Simulation summary

bare TiN(100) versus amorphous SiO₂ with 4.1 OH per nm², initial uptake of Hf(NO3)4 with no inhibitor, precursor pressure of 10 Pa by transition-state theory on r2SCAN+rVV10 (no better than guessing on published processes) (remark: this method missed its lab check on sticking probabilities; first steps on ideal surfaces, not a film's selectivity; one patch of a glass that a learned potential made; the limits are for a further step that takes 1 s or no time; the slab has a lower form; this approach missed its lab check on selectivity; uptake on TiN(100) may be too high) → lower limit of log10 of the uptake rate on TiN(100) over that on SiO₂ at 150 °C 0.0, upper bound of the log10 uptake-rate ratio of TiN(100) to SiO₂ at 150 °C 1.8